Computed values

Crystal; Method; Remark; Reaction enthalpy at 298 K [eV]
reaction TiCpCl3(g) + 5/2 [AlCl3]2(g) + 15/2 H2(g) → Al3Ti(s) + AlCp(g) + AlCl3(g) + 15 HCl(g); ωB97M-V with measured sublimation enthalpies and rev-vdW-DF2's formation energy of the solid; this method missed its lab check; 18.88